Q: What does GGA-PBE give for the (11-20) surface of MgCdTe2 (R3m) (9.3 Å film)?
A: The mean distance to the nearest neighbour is 2.780 Å, the distance between the film's outermost nuclei is 7.470 Å and the shortest distance between two atoms is 2.759 Å.

Q: What does GGA-PBE give for the AgCrSe2 (11-20) surface (R3m) (5.6 Å thin film)?
A: The mean distance to the nearest neighbour is 2.486 Å, the distance between the film's outermost nuclei is 4.079 Å and the shortest distance between two atoms is 2.437 Å.

Q: What does GGA-PBE give for the ordered Si0.5Ge0.5O2 (1 0 0) surface (Cmmm) (6.1 Å thin film)?
A: The mean distance to the nearest neighbour is 1.756 Å, the distance between the film's outermost nuclei is 5.853 Å and the shortest distance between two atoms is 1.673 Å.

Task: estimate the GGA-PBEsol result for the (11-20) surface of TaNbN2 (P-6m2) (5.9 Å film).
Answer: mean distance to the nearest neighbour 2.059 Å, distance between the film's outermost nuclei 4.358 Å and shortest distance between two atoms 1.994 Å

Task: estimate the GGA-PBEsol result for the In2AlSb2As (11-20) surface (P3m1) (4.4 Å thin film).
Answer: mean distance to the nearest neighbour 2.608 Å, distance between the film's outermost nuclei 3.112 Å and shortest distance between two atoms 2.433 Å

Q: What does GGA-PBEsol give for the (110) surface of TiSnS4 (Imma) (5.0 Å film)?
A: The mean distance to the nearest neighbour is 2.343 Å, the distance between the film's outermost nuclei is 3.144 Å and the shortest distance between two atoms is 2.266 Å.

Q: What does GGA-PBEsol give for the (111) surface of L12 PtAu3 (Pm-3m) (9.3 Å film)?
A: The mean distance to the nearest neighbour is 2.818 Å, the distance between the film's outermost nuclei is 7.063 Å and the shortest distance between two atoms is 2.795 Å.

Task: estimate the r2SCAN meta-GGA result for an isolated sheet of ZrPt3SeS7.
Answer: mean distance to the nearest neighbour 2.410 Å, height between the outermost atoms 2.990 Å, lattice constant a 7.085 Å, lattice constant b 12.27 Å, mean distance from Pt to its 6 nearest neighbours 2.418 Å and mean distance from Zr to its 6 nearest neighbours 2.599 Å

Q: What does GGA-PBEsol give for the Si5CGe4 (1 0 0) surface (Imm2) (7.5 Å thin film)?
A: The mean distance to the nearest neighbour is 2.178 Å, the distance between the film's outermost nuclei is 6.869 Å and the shortest distance between two atoms is 1.804 Å.

Q: What does GGA-PBEsol give for the CdZnSeTe (11-20) surface (P3m1) (8.5 Å thin film)?
A: The mean distance to the nearest neighbour is 2.522 Å, the distance between the film's outermost nuclei is 7.452 Å and the shortest distance between two atoms is 2.398 Å.

Q: What does GGA-PBE give for the CoNiGeSi (1 0 0) surface (P2_1) (4.6 Å thin film)?
A: The mean distance to the nearest neighbour is 2.285 Å, the distance between the film's outermost nuclei is 2.693 Å and the shortest distance between two atoms is 2.278 Å.

Task: estimate the GGA-PBE result for the TiNbC (11-20) surface (P3m1) (6.2 Å thin film).
Answer: mean distance to the nearest neighbour 2.071 Å, distance between the film's outermost nuclei 4.540 Å and shortest distance between two atoms 2.018 Å

Q: What does GGA-PBEsol give for the LiAg2Cd (1 1 0) surface (P4/mmm) (4.5 Å thin film)?
A: The mean distance to the nearest neighbour is 2.788 Å, the distance between the film's outermost nuclei is 3.114 Å and the shortest distance between two atoms is 2.768 Å.

Task: estimate the PBE+D3(BJ) result for an isolated sheet of HfMoS4 (Pm) (2-layer slab).
Answer: mean distance to the nearest neighbour 2.444 Å, height between the outermost atoms 9.104 Å and mean spacing of the layers 5.919 Å

Q: What does GGA-PBE give for the IrPd2NiGe2 (0 0 1) surface (P-4m2) (19.3 Å thin film)?
A: The mean distance to the nearest neighbour is 2.485 Å, the distance between the film's outermost nuclei is 17.16 Å and the shortest distance between two atoms is 2.448 Å.

Q: What does GGA-PBEsol give for the PtNiAl2 (1 1 0) surface (P4/mmm) (10.5 Å thin film)?
A: The mean distance to the nearest neighbour is 2.492 Å, the distance between the film's outermost nuclei is 8.544 Å and the shortest distance between two atoms is 2.391 Å.

Task: estimate the GGA-PBE result for the orthorhombic MgGeN2 (1 0 0) surface (11.1 Å thin film).
Answer: mean distance to the nearest neighbour 1.881 Å, distance between the film's outermost nuclei 9.448 Å and shortest distance between two atoms 1.769 Å

Task: estimate the GGA-PBE result for the (110) surface of NbC (F-43m) (10.3 Å film).
Answer: mean distance to the nearest neighbour 2.050 Å, distance between the film's outermost nuclei 8.583 Å and shortest distance between two atoms 2.016 Å

Task: estimate the r2SCAN meta-GGA result for the Cd2ZnSeTe2 (0 1 0) surface (Imm2) (4.4 Å thin film).
Answer: mean distance to the nearest neighbour 2.607 Å, distance between the film's outermost nuclei 3.571 Å and shortest distance between two atoms 2.497 Å

Task: estimate the DFT-LDA result for the Cs2ZrF6 (10-10) surface (P-3m1) (5.4 Å thin film).
Answer: mean distance to the nearest neighbour 2.194 Å, distance between the film's outermost nuclei 3.342 Å and shortest distance between two atoms 1.971 Å

Q: What does PBE+D3(BJ) give for an isolated sheet of SbNbSe4 (P2/m) (1 monolayer)?
A: The mean distance to the nearest neighbour is 2.627 Å, the height between the outermost atoms is 3.169 Å, the lattice constant a is 3.678 Å and the lattice constant b is 6.743 Å.

Task: estimate the GGA-PBEsol result for the Rb2Pd3Se4 (0 1 0) surface (Fddd) (8.3 Å thin film).
Answer: mean distance to the nearest neighbour 2.638 Å, distance between the film's outermost nuclei 6.875 Å and shortest distance between two atoms 2.365 Å

Q: What does GGA-PBE give for a (0001)-oriented slab of MgTiO3 (~9 Å thick, outermost Ti replaced by Ge)?
A: The mean distance to the nearest neighbour is 1.843 Å, the height between the outermost atoms is 7.153 Å and the distance from a replaced site to the nearest atom of the rest of the film is 1.707 Å.

Task: estimate the GGA-PBE result for the orthorhombic PtSi (1 0 0) surface (5.7 Å thin film).
Answer: mean distance to the nearest neighbour 2.394 Å, distance between the film's outermost nuclei 4.638 Å and shortest distance between two atoms 2.378 Å